SrPb3 (Pm-3m), r2SCAN structure
functional: HSE06 + Boltzmann transport with a constant mean free path
remark: the same calculation in r2SCAN missed its lab check; the lattice has imaginary phonons at 295 K in one or more functionals
ordinary Hall coefficient for ωcτ ≪ 1 at 295 K (RH < 0 for electrons): -27.0 ×10⁻¹⁰ m³/C

layer stack of Si2N2O on the (001) surface of silicon, interface number 1
functional: HISS
remark: one small model of the interface; the same calculation in HSE06 missed its lab check
hole barrier from Si into amorphous Si2N2O (VBM of Si minus VBM of amorphous Si2N2O): 1.80 eV
conduction-band discontinuity ΔEc, amorphous Si2N2O minus Si: 2.68 eV

surface dissociation step CH(ad) → C(ad) + H(ad) on IrAl(110), Al/Ir termination
functional: harmonic transition-state theory on r²SCAN+rVV10//rev-vdW-DF2
remark: the same calculation in rev-vdW-DF2 missed its lab check on barriers; the surface itself rearranges
log10 of the rate constant of the forward reaction in s⁻¹ at 200 °C: -1.9
log10 of the rate constant of the forward reaction in s⁻¹ at 300 °C: 0.6
log10 of the rate constant of the forward reaction in s⁻¹ at 400 °C: 2.5
log10 of the site-normalized backward rate constant in s⁻¹ at unit coverages, 300 °C: 2.5

the gas-phase dissociation AsFCl → AsF + Cl
functional: PBE0-D3(BJ)//ωB97X-D3(BJ)
remark: not checked against measurements
bond strength (BDE, 0 K): 3.35 eV

the second transition state in the aqueous cleavage of the Si-O bond of Si(OH)2F-OSiH3 (a cluster model of SiO2) by water (helped by H2PO4⁻), 3 further explicit waters, etchant at 1 mol/L, associative path; at this point: H transfer
functional: B3LYP-D4/C-PCM
internuclear distance of the scissile Si–O bond to the leaving group: 1.663 Å
absolute value of the imaginary frequency: 586 cm⁻¹

Si (Fd-3m) doped with 0.781 at.% substitutional Sb (3.9×10²⁰ cm⁻³), without spin-orbit coupling, periodic arrangement of neutral dopant atoms, undoped bulk r2SCAN cell dimensions
functional: TASK on r²SCAN geometries
remark: the same calculation in HSE06 missed its lab check
EF relative to the VB edge: 1.170 eV
m*e,opt: 0.318 m_0
bare free-carrier plasmon energy: 1.30 eV

the gas-phase dissociation OsOF2⁺ → OsOF + F⁺
functional: ωB97M-V//ωB97X-D3(BJ)
remark: not checked against measurements
E_diss at 0 K: 12.20 eV

SiH2 on the bare molybdenum (110) surface, coverage 0.89 per nm², reacted: split into SiH (on Mo) and H (on Mo), 1 Si-H bond opened
functional: r²SCAN+rVV10
remark: this method missed its lab check; other products may be lower
reaction energy for chemisorption from the gas, with reaction at the surface (negative = exothermic): -5.05 eV

SiH4 adsorbed on bare β-Ga2O3(010), coverage 0.73 per nm², reacted: split into SiH3 (on O) and H (on Ga), 1 Si-H bond opened
functional: ωB97M-V//r²SCAN+rVV10
remark: not checked against measurements; the surface is metastable, as it has a lower form; other products may be lower
reaction energy for chemisorption from the gas, with reaction at the surface (negative = exothermic): -2.48 eV

fcc Cu Σ13 (431)[-111] symmetric tilt GB with S at the boundary, solute in place of Cu, solute density per area 3.07 nm⁻²
functional: LAK + Landauer transport
remark: the same calculation in r2SCAN missed its lab check on pure metals' clean boundaries; may not be converged
ΔγGB (specific resistance change from the clean GB): 0.444 fΩ m²
areal resistance: 0.590 fΩ m²
mean electron reflectance: 40.5 %
Landauer G/A: 0.6861 ×10¹⁵ S/m²

Si(111) with one H bonded to every outermost Si atom, etch step H(g) → H (on the site's own Si), with the surface's Si-Si (the named bond) parted, which frees SiH2(OH)2 (the first reaction of H• near the Si-Si back bond of (*Si)SiH(OH)2), 1.15 nm² surface cell
functional: RPBE//r²SCAN+rVV10
remark: r2SCAN+rVV10 missed its lab check on barriers; another bond may react more easily; its electronic state is in doubt; semilocal DFT tends to lower or remove radicals' barriers
reverse activation barrier, Ea,rev: 1.45 eV

2H-MoS2, substitutional Li impurity at the Mo site
functional: DD-RSH-CAM
(0/−) acceptor level above the valence band: 0.15 eV
(0/−) acceptor level below the conduction band: 1.31 eV

amorphous In-Ga-Zn oxide (In:Ga:Zn = 3:1:1), O atom (bonded to 2 In and 1 Ga; 2.79 Å from the defect) at an O vacancy holding one H (charge +1; as H on metal; the missing O was bonded to 3 In and 1 Ga; nearest metals Ga at 2.0 Å, In at 2.3 Å, In at 2.4 Å, In at 2.5 Å and In at 2.9 Å)
functional: LAK on r²SCAN geometries
remark: such values missed their lab check; a learned potential made the glass
¹⁷O quadrupolar coupling constant C_Q: 4.09 MHz

heterostructure of monolayer BN on polar monolayer CuInP2Se6, √7×√7 overlayer rotated by 19° on a 1×1 polar layer strained to match it, the polar layer's out-of-plane polarization pointing away from BN, which sits on the face lacking Cu
functional: HSE06-D3(BJ) on r²SCAN+rVV10 geometries
remark: not checked against measurements
step in the planar-averaged electrostatic potential, upper vacuum minus lower: -0.231 V

C2H2 on Al/Ni-terminated NiAl(110) at an initial Al adatom coverage of 12.8 × 10¹⁴ cm⁻², surface cell area 0.94 nm²
functional: RPBE//rev-vdW-DF2
remark: the same calculation in rev-vdW-DF2 missed its lab check on clean surfaces
E_ads (negative if bound): -1.38 eV
ΔE_ads relative to the clean surface (positive = weaker adsorption): 0.08 eV

amorphous In-Ga-Zn oxide (In:Ga:Zn = 2:1:1), O atom (bonded to 4 In at 2.09 to 2.29 Å), defect-free, quenched sample 6
functional: HSE06 on r²SCAN geometries
remark: such values missed their lab check; a learned potential made the glass
¹⁷O quadrupolar coupling constant C_Q: -2.02 MHz